With DFT (PBEsol), we obtain for As₄Ga₃In in Amm2, No. 38 a lowest zone-center optical phonon frequency (negative if imaginary) of 43.34 cm⁻¹, a Tr(κL)/3 at 300 K of 18.28 W/mK and an orientation-averaged phonon thermal conductivity at 300 K for isotopically pure material of 18.42 W/mK.
With DFT (r2SCAN), we obtain for AlBN2 in Pmn21 (+1% biaxial strain in the (100) plane) a maximum first-shell N–neighbour separation r_max of 1.887 Å and a strain along the (100) plane normal of -0.468 %.
Calculations on AlFeMn in Fmm2, No. 42 with LDA (VWN) yield a near-Fermi-level density of states (DOS, window half-width ≈ 0.4 eV) of 1.122 states/eV per atom and a highest spin magnetic moment among all atomic sites of 0.000 Bohr magnetons.
Calculations on Cd5S2Te3 in I-4m2 with MACE-MPA-0 (machine-learned potential) yield a bulk modulus B of 40 GPa.